formula; case; theory; remark; result
perovskite BaTiO3 with 1 Zn and 2 Ta both substituting for Ti per 8 formula units; lowest-energy configuration found, zero stress, space group Cm, pseudocubic axes with a ≤ b ≤ c; PBEsol on r2SCAN+rVV10 geometries; not checked against measurements; "a-axis Born effective charge averaged over the Ba atoms 2.80 e; avg. Ba Born effective charge (BEC, bb component) 2.82 e; mean cc component of the Born effective charge tensor of Ba 2.82 e; a-axis Born effective charge averaged over the Zn atoms 3.06 e; avg. Zn Born effective charge (BEC, bb component) 2.93 e; mean cc component of the Born effective charge tensor of Zn 2.93 e"
perovskite BaZrO3 with 1 Y and 1 Nb both substituting for Zr per 8 formula units; zero-stress geometry in P4/m, lowest-energy atomic arrangement found, axes chosen so that apc ≤ bpc ≤ cpc; PBEsol on r2SCAN+rVV10 geometries; not checked against measurements; "a-axis Born effective charge averaged over the Ba atoms 2.71 e; avg. Ba Born effective charge (BEC, bb component) 2.71 e; mean cc component of the Born effective charge tensor of Ba 2.82 e; a-axis Born effective charge averaged over the Zr atoms 6.09 e; avg. Zr Born effective charge (BEC, bb component) 6.09 e; mean cc component of the Born effective charge tensor of Zr 6.08 e"